Sn2O3 (ditin trioxide) (R-3, rhombohedral); a fit to the RPA's screening (on r2SCAN's bands); inverse range of the dielectric screening: 1.26 Å⁻¹
Mg2Ge3O8 (P4332, cubic); a fit to the RPA's screening (on r2SCAN's bands); inverse range of the dielectric screening: 1.41 Å⁻¹
MgTiN2 (R-3m); a fit to the RPA's screening (on r2SCAN's bands); inverse range of the dielectric screening: 1.45 Å⁻¹
NaBiO2 (C2/c, monoclinic); a fit to the RPA's screening (on r2SCAN's bands); inverse range of the dielectric screening: 1.26 Å⁻¹
PtSe (P42/mmc, tetragonal); a fit to the RPA's screening (on r2SCAN's bands); inverse range of the dielectric screening: 1.31 Å⁻¹
K6HgS4 (P63mc, hexagonal); a fit to the RPA's screening (on r2SCAN's bands); inverse range of the dielectric screening: 1.18 Å⁻¹
SrCaGe (Pnma, orthorhombic); a fit to the RPA's screening (on r2SCAN's bands); inverse range of the dielectric screening: 1.14 Å⁻¹
AgZn2BO4 (I-42m, tetragonal); a fit to the RPA's screening (on r2SCAN's bands); inverse range of the dielectric screening: 1.48 Å⁻¹
Bi4Sb2S9 (C2/c, monoclinic); a fit to the RPA's screening (on r2SCAN's bands); inverse range of the dielectric screening: 1.17 Å⁻¹
HfSe2 (hafnium(IV) selenide) (P-3m1, trigonal); a fit to the RPA's screening (on r2SCAN's bands); inverse range of the dielectric screening: 1.28 Å⁻¹
Be2PbSiP4 (I-4); a fit to the RPA's screening (on r2SCAN's bands); inverse range of the dielectric screening: 1.25 Å⁻¹
MgZn3Te4 (I-42m, tetragonal); a fit to the RPA's screening (on r2SCAN's bands); inverse range of the dielectric screening: 1.14 Å⁻¹